DFT-PBE run on tetragonal FeLiAsO4 in I-4, No. 82 finished: total magnetic moment per atom = 0.6 μB/atom
DFT-PBEsol run on CrWN2 in P-6m2, -0.5% biaxial strain in the (0001) plane finished: total magnetic moment per atom = 0.1 μB/atom
DFT (r2SCAN) run on CuAu-I-type PtMn (remark: not the ground state) finished: total magnetic moment per atom = 2.3 μB/atom
rSCAN run on LiNbO3-type FeTiO3 finished: total magnetic moment per atom = 0.8 μB/atom
DFT-PBE run on tetragonal FeMo2B2 in P4/mbm, No. 127 finished: total magnetic moment per atom = 0.4 μB/atom
revPBE run on rhombohedral TaTiO4 in R-3m, No. 166 finished: total magnetic moment per atom = 0.2 μB/atom
revPBE run on tetragonal NiPtCoFe3 in P4mm, No. 99, +1% biaxial strain in the (001) plane, other dimensions held finished: total magnetic moment per atom = 1.9 μB/atom
revPBE run on SnVSe4, free-standing 2D crystal finished: total magnetic moment per atom = 0.1 μB/atom
PBE+U run on trigonal MnCdS2 in P3m1, No. 156 (remark: not the ground state) finished: total magnetic moment per atom = 1.2 μB/atom
DFT-PBEsol run on hexagonal MnTe in P6_3/mmc, No. 194, +0.5% biaxial strain in the (11-20) plane finished: total magnetic moment per atom = 0.0 μB/atom
LDA (VWN) run on trigonal GdScO3 in P3m1, No. 156 finished: total magnetic moment per atom = 1.4 μB/atom
AM05 run on tetragonal GaMn3N in P4/mmm, No. 123, on the lattice of Mn3NiN finished: total magnetic moment per atom = 0.0 μB/atom
DFT (r2SCAN) run on Na2FeO4 in Cmcm, spins ferromagnetic finished: total magnetic moment per atom = 0.3 μB/atom
DFT-PBEsol run on monoclinic Co2NiPt in C2/m, No. 12 finished: total magnetic moment per atom = 1.1 μB/atom
HSE06@PBE run on rhombohedral RuLaSrBaO6 in R3, No. 146, -1.5% biaxial strain in the (0001) plane finished: total magnetic moment per atom = 0.3 μB/atom
vdW-DF-cx run on orthorhombic FeCaOS in Cmc2_1, No. 36 finished: total magnetic moment per atom = 0.0 μB/atom
DFT-PBEsol run on FeCo3 in Cmmm, +2.4% biaxial strain in the (001) plane finished: total magnetic moment per atom = 1.9 μB/atom
PW91 run on cubic AlZr2Mn in Fm-3m, No. 225 finished: total magnetic moment per atom = 0.0 μB/atom
DFT (LDA) run on trigonal Al3Ag2Co in P3m1, No. 156, spins ferromagnetic finished: total magnetic moment per atom = 0.1 μB/atom
DFT-PBEsol run on cubic AlCd2Mn in Fm-3m, No. 225 finished: total magnetic moment per atom = 0.9 μB/atom
DFT-PBEsol run on karelianite (V2O3) finished: total magnetic moment per atom = 0.4 μB/atom
DFT (r2SCAN) run on Ba2BiVO6 in P4/mmm finished: total magnetic moment per atom = 0.1 μB/atom
DFT (r2SCAN) run on hcp Co finished: total magnetic moment per atom = 1.8 μB/atom; vs experiment: saturation moment per atom = 1.71 μB (298 K)
DFT-PBE run on cubic MoKCsF6 in F-43m, No. 216 finished: total magnetic moment per atom = 0.2 μB/atom
DFT-PBE run on Na2IrO3 in C2/m, +0.75% uniaxial strain along [100] finished: total magnetic moment per atom = 0.2 μB/atom
DFT-PBE run on MoFeSn in P63/mmc, -3% biaxial strain in the (0001) plane finished: total magnetic moment per atom = 0.0 μB/atom
DFT-PBE run on ilmenite-type SnMnO3, -3% biaxial strain in the (0001) plane finished: total magnetic moment per atom = 0.0 μB/atom
DFT-PBEsol run on LuMnCo in Imma (remark: not the ground state) finished: total magnetic moment per atom = 0.4 μB/atom
DFT (r2SCAN) run on K2Fe2Sn2O7 in P-1 finished: total magnetic moment per atom = 0.0 μB/atom
DFT-PBEsol run on rhombohedral Al3NiCo in R3m, No. 160 finished: total magnetic moment per atom = 0.3 μB/atom
DFT-PBEsol run on rhombohedral Ti2YScO6 in R32, No. 155, at 4.5 GPa finished: total magnetic moment per atom = 0.2 μB/atom
PBE+U run on EuMgGe in Pnma finished: total magnetic moment per atom = 0.0 μB/atom